gaseous n-Si4H10, name: tetrasilane
functional: binary-encounter-Bethe (BEB) theory on Hartree-Fock orbitals with an ωB97M-V threshold
remark: not checked against measurements
total electron-impact ionization cross section at 10 eV: 0.0536 Å²
total electron-impact ionization cross section at 12 eV: 0.670 Å²
total electron-impact ionization cross section at 15 eV: 3.03 Å²
total electron-impact ionization cross section at 20 eV: 7.46 Å²
total electron-impact ionization cross section at 30 eV: 13.3 Å²
total electron-impact ionization cross section at 50 eV: 16.7 Å²

gaseous FeI(CO)⁻, triplet, anion of: carbonyliodoiron
functional: ωB97X-D3(BJ)
zero-point energy: 0.233 eV
lowest harmonic wavenumber: 71 cm-1
highest harmonic wavenumber: 1919 cm-1

an O vacancy in amorphous In-Ga-Zn oxide (In:Ga:Zn = 5:1:6)
functional: HISS + transition-state theory with r²SCAN prefactors
remark: a learned potential made the glass; not checked against measurements
standard deviation over samples of the activation energy of the defect's diffusivity (charge +2, 100 to 400 °C): 0.20 eV

gas-phase dissociative electron attachment e⁻ + GeMeCl → GeMe + Cl⁻
functional: B2GP-PLYP-D3(BJ)//ωB97X-D3(BJ)
remark: not checked against measurements
thermochemical threshold energy at 0 K: 0.63 eV

the reaction SiFI3* → SiFI2* + I* on Si-terminated IrSi(011) (axes b < a < c)
functional: r²SCAN+rVV10//rev-vdW-DF2
remark: not checked against measurements
reaction energy (each species adsorbed separately): -2.16 eV

gas-phase dissociative electron attachment e⁻ + MgH(NHMe) → Mg(NHMe) + H⁻
functional: PBE0-D3(BJ)//ωB97X-D3(BJ)
remark: not checked against measurements
thermochemical threshold energy at 0 K: 2.20 eV

isolated neutral C–Ir diatomic system, CM-frame energies, classical scattering off the repulsive wall of the lowest electronic state found
functional: scalar-relativistic PBE0
remark: not checked against measurements
momentum-transfer cross section (at 100 eV): 2.53 Å²
momentum-transfer cross section (at 300 eV): 1.60 Å²
momentum-transfer cross section (at 1000 eV): 0.812 Å²
momentum-transfer cross section (at 3000 eV): 0.381 Å²

Al (No. 225), Cd on Al's site at the top of the slip by 1/6[11-2] on (111)
functional: RPBE on r²SCAN geometries
remark: not checked against measurements
segregation energy (on the site nearest the fault plane, negative if bound): -0.063 eV

the reaction cyclo[C(CH2CH3)CH2CH2CH2CH2CH2]* → cyclo[C(CH2CH3)CH2CH2CH2CH2CH]* + H* on Ru(10-15)
functional: RPBE//rev-vdW-DF2
remark: not checked against measurements
reaction energy (each species adsorbed separately): -0.70 eV

gas-phase dissociation Rh(EtCp)(CO)2⁺ → Rh(EtCp)(CO)⁺ + CO
functional: ωB97M-V//ωB97X-D3(BJ)
remark: not checked against measurements; far from the other functionals
dissociation energy at 0 K: 1.57 eV

a-HfO2 functionalized with OH at 6.7 groups/nm², C atom (in C5HF6O2; bonded to 3 F and C; one of 2 alike) of reacted hexafluoroacetylacetone (enol) (split into C5HF6O2 (on Hf) and H (on O)), coverage = 0.84/nm2
functional: r²SCAN on r²SCAN+rVV10 geometries
remark: one small patch, and a learned potential made the glass; other products may be lower
Bader charge of C (ground state): 1.84 e
Bader charge of C (with the core hole, counting its charge): 0.91 e
adsorbate's gain of Bader electrons with the core hole (which overstates the charge transfer): 0.10
range of the initial-state C 1s shifts over the like atoms (highest less lowest): 0.32 eV

Au6 cluster adsorbed on the bare theta-TaN(0001) surface with Ta termination, non-reacted adsorption configuration
functional: RPBE
remark: the same calculation in r2SCAN+rVV10 missed its lab check; a larger cell may hold a lower, longer shape
energy of the heaped or upright form less the flat-lying form: 0.82 eV